Calculated properties

| formula | case | functional | remark | transition-state energy relative to the separated reactants [eV] | activation barrier from the adsorbed state [eV] | ΔETS, inhibited minus uninhibited surface, each at its best site [eV] |
|---|---|---|---|---|---|---|
| bare copper(111) | reaction Ru(PhEt)(Et-chd) → Ru(PhEt)* + Et-chd* (Ru(PhEt)(Et-chd) = (1-ethyl-1,4-cyclohexadiene)(ethylbenzene)ruthenium) at a full inhibitor layer of 3-hexyne (bound by hexyne → C6H9* + ½ H2; 2.7 per nm²), slab cell with a surface area of 1.48 nm² | rev-vdW-DF2//r2SCAN+rVV10 | not checked against measurements; a surface atom is drawn up, over an unknown barrier; from a constrained structure, not a true saddle | 3.18 | 3.79 | 2.96 |